Relaxed structures from a DFT study of Mn substituting for Sc at the coincidence interface of Al3Sc(111) with Ta-terminated WC-type TaN(0001)

They can include metastable forms and reference structures, such as a clean host or a free molecule. Learned potentials proposed many of the starting structures, and made any amorphous part.

A periodic cell (Al54MnN36Sc17Ta48, net moment 3.2 μB), relaxed in r2SCAN with the first 36 atoms held:
156
Lattice="8.6688 5.0049 0 -8.6688 5.0049 0 -2.8896 1.6683 25.4146" pbc="T T T"
N -4.333 2.505 21.137
N -1.443 2.498 21.141
N -8.674 5.012 21.141
N -5.771 5.012 21.141
N -2.895 5.012 21.141
N 0.008 5.012 21.141
N 2.885 5.012 21.141
N -7.223 7.51 21.137
N -4.333 7.503 21.141
N -1.443 7.51 21.137
N 1.446 7.503 21.141
N -2.881 10.017 21.141
Ta -5.78 3.341 22.597
Ta -2.886 3.341 22.597
Ta -0.001 3.341 22.597
Ta -10.112 5.842 22.645
Ta -7.223 5.839 22.597
Ta -4.333 5.842 22.645
Ta -1.443 5.839 22.597
Ta 1.446 5.842 22.645
Ta 4.336 5.839 22.597
Ta -5.775 8.346 22.597
Ta -2.89 8.346 22.597
Ta 0.004 8.346 22.597
Al -1.443 2.571 24.921
Al -8.611 4.975 24.921
Al -5.834 4.975 24.921
Al -2.831 4.975 24.921
Al -0.055 4.975 24.921
Al 2.948 4.975 24.921
Al -4.333 7.576 24.921
Al 1.446 7.576 24.921
Al -2.945 9.98 24.921
Sc -4.333 2.505 25.113
Sc -7.223 7.51 25.113
Sc -1.443 7.51 25.113
Al -2.907 1.682 1.992
Al 0.019 1.681 1.995
Sc -7.223 4.173 1.964
Al -4.333 4.15 1.993
Sc -1.444 4.173 1.964
Al 1.446 4.151 1.995
Sc 4.336 4.173 1.964
Al -5.796 6.687 1.994
Al -2.87 6.686 1.993
Al -0.017 6.687 1.992
Al 2.909 6.686 1.993
Al -1.444 9.155 1.993
Sc -4.332 2.505 4.347
Sc -1.443 7.51 4.348
Al -1.443 2.51 4.37
Sc 1.447 2.505 4.362
Al -8.662 5.005 4.371
Al -5.782 5.005 4.371
Al -2.883 5.005 4.369
Al -0.003 5.005 4.371
Al 2.897 5.005 4.371
Al 5.777 5.005 4.368
Al -4.332 7.516 4.37
Al 1.446 7.514 4.368
Sc -1.434 0.843 6.74
Al -5.78 3.339 6.73
Al -2.887 3.341 6.731
Sc -4.341 5.848 6.74
Al -1.444 5.842 6.731
Sc 1.447 5.832 6.74
Al 4.338 5.841 6.73
Al -2.888 8.346 6.731
Al 0.005 8.344 6.73
Al 0.005 3.337 6.751
Al 2.889 3.338 6.751
Al -7.222 5.845 6.751
Al -2.857 1.664 9.095
Al -4.341 4.205 9.095
Sc -1.462 4.186 9.112
Sc 4.357 4.186 9.112
Al -2.917 6.67 9.094
Al 0.023 6.654 9.095
Al 2.872 6.654 9.094
Al -1.433 9.21 9.096
Sc 1.448 9.157 9.113
Al 0.016 1.68 9.154
Al 1.448 4.158 9.155
Al -5.79 6.685 9.155
Sc -4.331 2.506 11.362
Mn 1.447 2.504 11.376
Sc -1.442 7.511 11.363
Al -1.389 2.516 11.581
Al -8.633 5.049 11.581
Al -5.811 5.049 11.582
Al -2.848 4.986 11.58
Al 0.02 4.958 11.582
Al 2.874 4.958 11.582
Al 5.742 4.986 11.579
Al -4.385 7.521 11.581
Al 1.448 7.556 11.579
Ta -4.315 5.832 13.836
Ta 1.446 5.862 13.836
Ta -1.46 10.837 13.836
Ta -2.877 3.331 13.904
Ta 0.017 3.332 13.898
Ta -5.774 3.354 13.904
Ta -1.429 5.839 13.904
Ta 4.323 5.839 13.904
Ta -7.222 5.86 13.899
Ta -5.792 8.337 13.898
Ta -2.898 8.336 13.904
Ta -0.001 8.36 13.904
N -4.333 2.506 15.364
N -1.438 2.5 15.354
N -8.67 5.015 15.354
N -5.774 5.016 15.354
N -2.886 5.007 15.354
N 0.009 5.008 15.354
N 2.884 5.008 15.354
N -7.222 7.511 15.374
N -4.337 7.505 15.354
N -1.443 7.511 15.364
N 1.447 7.513 15.353
N -2.89 10.012 15.354
Ta -5.777 3.341 16.796
Ta -2.888 3.339 16.796
Ta 0.002 3.34 16.796
Ta -10.112 5.842 16.789
Ta -7.222 5.843 16.796
Ta -4.332 5.842 16.789
Ta -1.442 5.843 16.796
Ta 1.447 5.843 16.789
Ta 4.335 5.843 16.796
Ta -5.778 8.345 16.796
Ta -2.888 8.344 16.796
Ta 0.001 8.346 16.796
N -4.333 2.506 18.249
N -1.443 2.503 18.248
N -8.669 5.01 18.248
N -5.775 5.01 18.248
N -2.89 5.01 18.247
N 0.004 5.01 18.248
N 2.889 5.01 18.248
N -7.222 7.511 18.25
N -4.333 7.508 18.248
N -1.443 7.511 18.249
N 1.447 7.509 18.247
N -2.886 10.014 18.248
Ta -5.778 3.34 19.7
Ta -2.888 3.34 19.7
Ta 0.002 3.34 19.7
Ta -10.112 5.842 19.705
Ta -7.222 5.842 19.7
Ta -4.333 5.842 19.705
Ta -1.443 5.842 19.7
Ta 1.447 5.843 19.705
Ta 4.336 5.842 19.7
Ta -5.778 8.345 19.7
Ta -2.888 8.345 19.7
Ta 0.002 8.345 19.7

A periodic cell (Al54MnN36Sc17Ta48, net moment 3.7 μB), relaxed in r2SCAN with the first 36 atoms held:
156
Lattice="8.6688 5.0049 0 -8.6688 5.0049 0 -2.8896 1.6683 25.4146" pbc="T T T"
N -4.333 2.505 21.137
N -1.443 2.498 21.141
N -8.674 5.012 21.141
N -5.771 5.012 21.141
N -2.895 5.012 21.141
N 0.008 5.012 21.141
N 2.885 5.012 21.141
N -7.223 7.51 21.137
N -4.333 7.503 21.141
N -1.443 7.51 21.137
N 1.446 7.503 21.141
N -2.881 10.017 21.141
Ta -5.78 3.341 22.597
Ta -2.886 3.341 22.597
Ta -0.001 3.341 22.597
Ta -10.112 5.842 22.645
Ta -7.223 5.839 22.597
Ta -4.333 5.842 22.645
Ta -1.443 5.839 22.597
Ta 1.446 5.842 22.645
Ta 4.336 5.839 22.597
Ta -5.775 8.346 22.597
Ta -2.89 8.346 22.597
Ta 0.004 8.346 22.597
Al -1.443 2.571 24.921
Al -8.611 4.975 24.921
Al -5.834 4.975 24.921
Al -2.831 4.975 24.921
Al -0.055 4.975 24.921
Al 2.948 4.975 24.921
Al -4.333 7.576 24.921
Al 1.446 7.576 24.921
Al -2.945 9.98 24.921
Sc -4.333 2.505 25.113
Sc -7.223 7.51 25.113
Sc -1.443 7.51 25.113
Al -2.907 1.683 1.99
Al 0.02 1.682 1.99
Sc -7.223 4.174 1.962
Al -4.333 4.15 1.99
Sc -1.443 4.174 1.977
Al 1.446 4.15 1.99
Sc 4.335 4.174 1.963
Al -5.797 6.688 1.987
Al -2.87 6.687 1.99
Al -0.017 6.688 1.989
Al 2.91 6.687 1.987
Al -1.444 9.155 1.988
Sc -4.331 2.507 4.344
Sc 1.446 2.507 4.344
Sc -1.443 7.508 4.343
Al -1.443 2.513 4.374
Al -8.661 5.007 4.363
Al -5.782 5.005 4.363
Al -2.881 5.005 4.375
Al -0.004 5.005 4.375
Al 2.898 5.005 4.363
Al 5.776 5.006 4.363
Al -4.331 7.518 4.362
Al 1.446 7.517 4.362
Al -5.766 3.345 6.731
Al 2.882 3.346 6.732
Al 4.347 5.85 6.732
Sc 7.227 5.82 6.716
Al -7.231 5.851 6.732
Sc -4.354 5.857 6.716
Sc 1.471 5.857 6.715
Al -2.886 8.333 6.733
Al 0.001 8.334 6.731
Al -2.858 3.359 6.765
Al -0.026 3.359 6.765
Al -1.441 5.81 6.763
Al -2.843 1.713 9.077
Al -0.04 1.713 9.076
Sc -7.22 4.176 9.11
Al -4.274 4.195 9.079
Mn -1.443 4.174 9.13
Al 1.39 4.195 9.079
Sc 4.337 4.177 9.111
Al -2.874 6.62 9.077
Al -0.009 6.618 9.079
Al -5.752 6.664 9.084
Al 2.869 6.664 9.084
Al -1.441 9.211 9.085
Sc 1.466 2.497 11.362
Sc -1.441 7.532 11.362
Sc 4.319 7.502 11.362
Al -0.038 4.985 11.549
Al -1.442 2.555 11.551
Al -8.638 5 11.575
Al -5.799 4.989 11.574
Al -2.846 4.985 11.55
Al 2.914 4.99 11.574
Al 5.754 5 11.575
Al -4.326 7.541 11.573
Al 1.442 7.541 11.573
Ta -10.112 5.841 13.825
Ta -4.334 5.843 13.825
Ta 1.448 5.843 13.825
Ta -5.777 3.342 13.912
Ta -2.885 3.342 13.897
Ta 0 3.342 13.897
Ta -7.224 5.843 13.912
Ta -1.443 5.84 13.897
Ta 4.338 5.843 13.912
Ta -5.777 8.347 13.912
Ta -2.889 8.344 13.912
Ta 0.004 8.344 13.912
N -4.331 2.507 15.371
N -1.443 2.502 15.353
N -8.672 5.011 15.358
N -5.773 5.012 15.358
N -2.891 5.01 15.353
N 0.005 5.011 15.353
N 2.887 5.011 15.358
N -7.224 7.512 15.371
N -4.333 7.506 15.358
N -1.443 7.509 15.371
N 1.447 7.506 15.358
N -2.883 10.016 15.358
Ta -5.777 3.34 16.798
Ta -2.887 3.34 16.795
Ta 0.001 3.34 16.795
Ta -10.112 5.843 16.789
Ta -7.222 5.843 16.798
Ta -4.332 5.842 16.789
Ta -1.443 5.842 16.795
Ta 1.446 5.842 16.789
Ta 4.336 5.843 16.799
Ta -5.778 8.345 16.798
Ta -2.887 8.344 16.798
Ta 0.001 8.344 16.798
N -1.443 2.503 18.248
N -8.67 5.01 18.249
N -5.775 5.01 18.249
N -2.89 5.01 18.248
N 0.004 5.01 18.248
N 2.889 5.01 18.249
N -4.333 7.508 18.249
N 1.447 7.508 18.249
N -2.885 10.015 18.25
N -4.332 2.506 18.251
N -7.223 7.511 18.251
N -1.443 7.51 18.251
Ta -5.778 3.34 19.701
Ta -2.888 3.34 19.7
Ta 0.002 3.34 19.7
Ta -10.112 5.843 19.705
Ta -7.222 5.842 19.7
Ta -4.333 5.842 19.705
Ta -1.443 5.842 19.7
Ta 1.446 5.842 19.705
Ta 4.336 5.842 19.701
Ta -5.778 8.345 19.701
Ta -2.888 8.345 19.701
Ta 0.002 8.345 19.701

A slab (Al54MnN36Sc17Ta48, net moment 2.1 μB), relaxed in r2SCAN with the first 36 atoms held:
156
Lattice="8.6688 5.0049 0 -8.6688 5.0049 0 0 0 36.1" pbc="T T F"
N -0.005 0.007 13.74
N -4.333 2.506 13.737
N -1.443 2.498 13.74
N 1.446 2.506 13.737
N -5.771 5.012 13.74
N -2.895 5.012 13.74
N 0.008 5.012 13.74
N 2.885 5.012 13.74
N 5.788 5.012 13.74
N -4.333 7.503 13.74
N -1.443 7.511 13.737
N 1.446 7.503 13.74
Ta -1.443 0.837 15.244
Ta 1.446 0.835 15.197
Ta -5.78 3.341 15.197
Ta -2.886 3.341 15.197
Ta -0.001 3.341 15.197
Ta 2.894 3.341 15.197
Ta 5.779 3.341 15.197
Ta -4.333 5.842 15.244
Ta -1.443 5.84 15.197
Ta 1.447 5.842 15.244
Ta 4.336 5.84 15.197
Ta 0.004 8.346 15.197
Al -1.443 2.571 17.52
Al 4.336 2.571 17.52
Al -8.611 4.976 17.52
Al -5.834 4.976 17.52
Al -2.831 4.976 17.52
Al -0.055 4.976 17.52
Al 2.948 4.976 17.52
Al 5.724 4.976 17.52
Al 1.446 7.576 17.52
Sc -4.333 2.506 17.713
Sc 1.446 2.506 17.713
Sc -1.443 7.511 17.713
Ta -1.444 0.838 6.499
Ta 1.446 0.838 6.499
Ta -5.778 3.34 6.499
Ta -2.888 3.34 6.499
Ta 0.001 3.34 6.499
Ta 2.891 3.34 6.499
Ta 5.78 3.34 6.499
Ta -4.333 5.843 6.499
Ta -1.444 5.843 6.499
Ta 1.446 5.843 6.499
Ta 4.336 5.843 6.499
Ta 0.001 8.345 6.499
N 0.001 0.004 7.973
N -4.333 2.506 7.973
N -1.443 2.506 7.973
N 1.446 2.506 7.973
N 4.336 2.506 7.973
N -5.778 5.009 7.973
N -2.888 5.009 7.973
N 0.001 5.009 7.973
N 2.891 5.009 7.973
N 5.781 5.009 7.973
N -1.443 7.511 7.973
N 1.446 7.511 7.973
Ta -1.443 0.838 9.396
Ta 1.446 0.838 9.396
Ta -5.778 3.34 9.396
Ta -2.888 3.34 9.396
Ta 0.001 3.34 9.396
Ta 2.891 3.34 9.396
Ta 5.781 3.34 9.396
Ta -4.333 5.843 9.396
Ta -1.443 5.843 9.396
Ta 1.446 5.843 9.397
Ta 4.336 5.843 9.396
Ta 0.001 8.345 9.396
N 0 0.004 10.852
N -4.333 2.506 10.851
N -1.443 2.505 10.851
N 1.446 2.506 10.851
N 4.336 2.505 10.851
N -5.777 5.009 10.851
N -2.889 5.009 10.852
N 0.002 5.009 10.851
N 2.89 5.009 10.852
N 5.782 5.009 10.851
N -1.443 7.511 10.851
N 1.446 7.51 10.851
Ta -1.443 0.838 12.307
Ta 1.446 0.838 12.302
Ta -5.778 3.34 12.302
Ta -2.888 3.34 12.302
Ta 0.002 3.34 12.302
Ta 2.891 3.34 12.302
Ta 5.781 3.34 12.302
Ta -4.333 5.843 12.307
Ta -1.444 5.843 12.301
Ta 1.446 5.843 12.307
Ta 4.336 5.843 12.302
Ta 0.001 8.345 12.302
Sc -1.444 0.839 19.963
Al -5.796 3.351 20.003
Al -2.871 3.352 20.003
Al -0.016 3.351 20.003
Al 2.909 3.352 20.001
Al 5.763 3.351 20.003
Al -7.223 5.82 20.001
Sc -4.333 5.843 19.963
Al -1.444 5.821 20.002
Sc 1.446 5.842 19.963
Al 4.336 5.82 20.001
Al 0.018 8.357 20.003
Al -2.889 1.672 22.37
Al -0.003 1.672 22.37
Al 2.892 1.672 22.37
Sc -7.224 4.176 22.351
Al -4.336 4.179 22.369
Sc -1.445 4.176 22.358
Al 1.445 4.179 22.369
Sc 4.334 4.176 22.352
Al 7.224 4.18 22.369
Al -2.892 6.679 22.37
Al 0.001 6.679 22.37
Al 2.885 6.677 22.37
Al 0 0.006 24.726
Sc -4.334 2.513 24.746
Al -1.447 2.508 24.734
Sc 1.44 2.513 24.745
Al 4.332 2.513 24.729
Al -5.783 5.012 24.726
Al -2.893 5.014 24.732
Al 0.001 5.014 24.732
Al 2.89 5.013 24.728
Al 5.777 5.011 24.727
Sc -1.447 7.512 24.747
Al 1.443 7.518 24.728
Al 1.43 0.881 27.134
Al -5.748 3.34 27.136
Al -2.903 3.34 27.141
Al 0.006 3.34 27.14
Al 2.851 3.339 27.139
Sc 7.221 5.822 27.061
Sc -4.362 5.863 27.061
Al -1.447 5.863 27.139
Sc 1.465 5.864 27.061
Al 4.343 5.886 27.135
Al -2.87 8.326 27.137
Al -0.026 8.325 27.136
Mn -1.45 4.189 29.201
Sc -7.228 4.187 29.416
Sc 4.329 4.186 29.418
Al -0.046 6.657 29.549
Al -2.89 1.735 29.553
Al -0.01 1.736 29.555
Al 2.838 1.711 29.584
Al -4.292 4.165 29.551
Al 1.393 4.163 29.554
Al -2.853 6.657 29.553
Al 2.931 6.717 29.585
Al -1.448 9.136 29.581

A slab (Al54MnN36Sc17Ta48, net moment 2.9 μB), relaxed in r2SCAN with the first 36 atoms held:
156
Lattice="8.6688 5.0049 0 -8.6688 5.0049 0 0 0 36.1" pbc="T T F"
N -0.005 0.007 13.74
N -4.333 2.506 13.737
N -1.443 2.498 13.74
N 1.446 2.506 13.737
N -5.771 5.012 13.74
N -2.895 5.012 13.74
N 0.008 5.012 13.74
N 2.885 5.012 13.74
N 5.788 5.012 13.74
N -4.333 7.503 13.74
N -1.443 7.511 13.737
N 1.446 7.503 13.74
Ta -1.443 0.837 15.244
Ta 1.446 0.835 15.197
Ta -5.78 3.341 15.197
Ta -2.886 3.341 15.197
Ta -0.001 3.341 15.197
Ta 2.894 3.341 15.197
Ta 5.779 3.341 15.197
Ta -4.333 5.842 15.244
Ta -1.443 5.84 15.197
Ta 1.447 5.842 15.244
Ta 4.336 5.84 15.197
Ta 0.004 8.346 15.197
Al -1.443 2.571 17.52
Al 4.336 2.571 17.52
Al -8.611 4.976 17.52
Al -5.834 4.976 17.52
Al -2.831 4.976 17.52
Al -0.055 4.976 17.52
Al 2.948 4.976 17.52
Al 5.724 4.976 17.52
Al 1.446 7.576 17.52
Sc -4.333 2.506 17.713
Sc 1.446 2.506 17.713
Sc -1.443 7.511 17.713
Ta -1.444 0.838 6.499
Ta 1.446 0.838 6.499
Ta -5.778 3.34 6.499
Ta -2.888 3.34 6.499
Ta 0.001 3.34 6.499
Ta 2.891 3.34 6.499
Ta 5.78 3.34 6.499
Ta -4.333 5.843 6.499
Ta -1.444 5.843 6.499
Ta 1.446 5.843 6.499
Ta 4.336 5.843 6.499
Ta 0.001 8.345 6.499
N 0.001 0.004 7.973
N -4.333 2.506 7.973
N -1.443 2.506 7.973
N 1.446 2.506 7.973
N 4.336 2.506 7.973
N -5.778 5.009 7.973
N -2.888 5.009 7.973
N 0.001 5.009 7.973
N 2.891 5.009 7.973
N 5.781 5.009 7.973
N -1.443 7.511 7.973
N 1.446 7.511 7.973
Ta -1.443 0.838 9.396
Ta 1.446 0.838 9.396
Ta -5.778 3.34 9.396
Ta -2.888 3.34 9.396
Ta 0.001 3.34 9.396
Ta 2.891 3.34 9.396
Ta 5.781 3.34 9.396
Ta -4.333 5.843 9.396
Ta -1.443 5.843 9.396
Ta 1.446 5.843 9.396
Ta 4.336 5.843 9.396
Ta 0.001 8.345 9.396
N 0.001 0.004 10.851
N -4.333 2.506 10.851
N -1.443 2.505 10.851
N 1.446 2.506 10.851
N 4.336 2.505 10.851
N -5.777 5.009 10.851
N -2.889 5.009 10.851
N 0.002 5.009 10.851
N 2.89 5.009 10.851
N 5.782 5.009 10.851
N -1.443 7.511 10.851
N 1.446 7.51 10.851
Ta -1.443 0.838 12.307
Ta 1.446 0.838 12.301
Ta -5.778 3.34 12.302
Ta -2.888 3.34 12.301
Ta 0.002 3.34 12.302
Ta 2.891 3.34 12.301
Ta 5.781 3.34 12.302
Ta -4.333 5.843 12.307
Ta -1.443 5.843 12.301
Ta 1.446 5.843 12.307
Ta 4.336 5.843 12.301
Ta 0.001 8.345 12.301
Sc -1.443 0.838 19.963
Al -5.797 3.352 20.001
Al -2.869 3.353 20
Al -0.017 3.351 20
Al 2.911 3.354 19.999
Al 5.761 3.352 20.001
Al -7.223 5.817 19.998
Sc -4.333 5.843 19.971
Al -1.444 5.818 19.998
Sc 1.446 5.843 19.963
Al 4.336 5.82 19.999
Al 0.019 8.357 20
Al -2.887 1.673 22.365
Al -0.005 1.672 22.365
Sc -7.222 4.178 22.351
Al -4.335 4.184 22.373
Sc -1.448 4.178 22.351
Al 1.445 4.182 22.364
Sc 4.334 4.172 22.351
Al 7.224 4.181 22.364
Al -5.773 6.675 22.375
Al -2.897 6.675 22.375
Al 0.003 6.677 22.365
Al 2.886 6.678 22.365
Al 0.011 0.008 24.733
Al -1.454 2.522 24.735
Sc 1.425 2.522 24.722
Al -0.014 5.013 24.733
Al 2.895 5.003 24.734
Al 5.772 5.002 24.734
Sc -1.429 7.527 24.721
Al 1.449 7.527 24.735
Sc 4.332 7.497 24.722
Al -5.76 5.025 24.75
Al -2.912 5.025 24.75
Al -4.336 7.492 24.752
Mn -4.336 5.847 26.925
Sc -1.447 0.847 27.053
Al 0.039 3.323 27.121
Al 2.902 3.287 27.113
Al -5.739 3.388 27.112
Al -2.937 3.387 27.111
Al -7.166 5.868 27.108
Al -1.508 5.871 27.109
Sc 1.439 5.851 27.054
Al 4.331 5.902 27.121
Al -2.909 8.295 27.113
Al -0.047 8.328 27.121
Sc -1.418 4.17 29.416
Sc 4.328 4.223 29.419
Sc 1.408 9.174 29.416
Al -2.922 1.717 29.533
Al 0.036 1.691 29.538
Al -4.34 4.235 29.466
Al 1.456 4.152 29.538
Al -5.739 6.663 29.464
Al -2.939 6.663 29.466
Al -0.048 6.697 29.534
Al 2.91 6.721 29.535
Al -1.465 9.155 29.536

A slab (Al54MnN36Sc17Ta48, net moment 2.5 μB), relaxed in r2SCAN with the first 36 atoms held:
156
Lattice="8.6688 5.0049 0 -8.6688 5.0049 0 0 0 36.1" pbc="T T F"
N -0.005 0.007 13.74
N -4.333 2.506 13.737
N -1.443 2.498 13.74
N 1.446 2.506 13.737
N -5.771 5.012 13.74
N -2.895 5.012 13.74
N 0.008 5.012 13.74
N 2.885 5.012 13.74
N 5.788 5.012 13.74
N -4.333 7.503 13.74
N -1.443 7.511 13.737
N 1.446 7.503 13.74
Ta -1.443 0.837 15.244
Ta 1.446 0.835 15.197
Ta -5.78 3.341 15.197
Ta -2.886 3.341 15.197
Ta -0.001 3.341 15.197
Ta 2.894 3.341 15.197
Ta 5.779 3.341 15.197
Ta -4.333 5.842 15.244
Ta -1.443 5.84 15.197
Ta 1.447 5.842 15.244
Ta 4.336 5.84 15.197
Ta 0.004 8.346 15.197
Al -1.443 2.571 17.52
Al 4.336 2.571 17.52
Al -8.611 4.976 17.52
Al -5.834 4.976 17.52
Al -2.831 4.976 17.52
Al -0.055 4.976 17.52
Al 2.948 4.976 17.52
Al 5.724 4.976 17.52
Al 1.446 7.576 17.52
Sc -4.333 2.506 17.713
Sc 1.446 2.506 17.713
Sc -1.443 7.511 17.713
Mn 1.449 2.504 4.304
Ta -1.425 0.848 6.483
Ta -2.896 3.35 6.496
Ta -0.012 3.348 6.506
Ta 2.904 3.348 6.506
Ta 5.788 3.351 6.496
Ta -7.223 5.827 6.506
Ta -1.456 5.845 6.496
Ta 1.446 5.822 6.483
Ta 4.349 5.845 6.496
Ta -4.352 5.853 6.483
Ta 0.006 8.333 6.496
Ta 2.886 8.334 6.496
N -4.333 2.506 7.97
N -1.454 2.505 7.974
N 1.446 2.506 7.971
N -5.771 5 7.974
N -2.894 5.012 7.964
N -0.003 5.019 7.974
N 2.895 5.019 7.974
N 5.786 5.012 7.965
N -4.322 7.51 7.974
N -1.443 7.511 7.97
N 1.446 7.504 7.965
N -0.005 10.004 7.974
Ta -1.443 0.838 9.396
Ta 1.446 0.837 9.397
Ta -5.778 3.339 9.397
Ta -2.889 3.341 9.397
Ta 0.001 3.341 9.397
Ta 2.892 3.341 9.397
Ta 5.782 3.341 9.397
Ta -4.333 5.843 9.396
Ta -1.445 5.843 9.397
Ta 1.446 5.843 9.396
Ta 4.337 5.843 9.397
Ta 0.001 8.344 9.397
N 0 0.004 10.851
N -4.333 2.506 10.851
N -1.444 2.505 10.851
N 1.446 2.506 10.85
N 4.336 2.505 10.851
N -5.777 5.008 10.851
N -2.89 5.01 10.852
N 0.002 5.009 10.851
N 2.891 5.009 10.852
N 5.783 5.01 10.852
N -1.443 7.511 10.851
N 1.446 7.508 10.852
Ta -1.443 0.838 12.307
Ta 1.446 0.838 12.301
Ta -5.778 3.34 12.301
Ta -2.888 3.34 12.301
Ta 0.001 3.34 12.301
Ta 2.891 3.34 12.301
Ta 5.781 3.34 12.301
Ta -4.333 5.843 12.307
Ta -1.444 5.843 12.301
Ta 1.446 5.842 12.307
Ta 4.336 5.843 12.301
Ta 0.002 8.345 12.301
Sc -1.444 0.837 19.963
Al -5.796 3.351 20.003
Al -2.87 3.352 20.004
Al -0.017 3.351 20.005
Al 2.91 3.352 20.002
Al 5.763 3.351 20.003
Al -7.223 5.819 20
Sc -4.332 5.843 19.962
Al -1.444 5.819 20.003
Sc 1.446 5.842 19.962
Al 4.336 5.819 20
Al 0.019 8.357 20.002
Al -2.888 1.673 22.371
Al -0.004 1.672 22.372
Al 2.891 1.672 22.369
Sc -7.224 4.176 22.351
Al -4.334 4.18 22.37
Sc -1.445 4.176 22.358
Al 1.444 4.18 22.371
Sc 4.334 4.176 22.352
Al 7.224 4.18 22.368
Al -2.891 6.677 22.371
Al 0.001 6.677 22.37
Al 2.886 6.678 22.369
Al 0.001 0.012 24.721
Al -1.447 2.513 24.736
Sc 1.438 2.514 24.748
Al 4.338 2.509 24.723
Al -5.777 5.008 24.72
Al -2.889 5.011 24.736
Al -0.003 5.01 24.736
Al 2.885 5.007 24.723
Al 5.775 5.016 24.722
Al 1.438 7.515 24.722
Sc -4.331 2.514 24.75
Sc -1.447 7.508 24.752
Sc 7.22 5.836 27.049
Sc -4.35 5.856 27.049
Sc 1.451 5.857 27.049
Al 1.435 0.877 27.119
Al -5.756 3.338 27.121
Al 2.855 3.337 27.124
Al 4.335 5.881 27.121
Al -2.873 8.334 27.123
Al -0.027 8.332 27.121
Al -2.869 3.361 27.241
Al -0.03 3.361 27.236
Al -1.448 5.821 27.241
Sc -7.231 4.188 29.411
Sc 4.327 4.187 29.414
Al 0.082 1.69 29.474
Al -4.382 4.109 29.476
Al 1.477 4.109 29.478
Al 5.683 6.69 29.479
Al -2.854 6.762 29.482
Al -0.049 6.763 29.479
Al 2.893 1.679 29.583
Al 7.218 4.199 29.583
Al 2.871 6.685 29.585
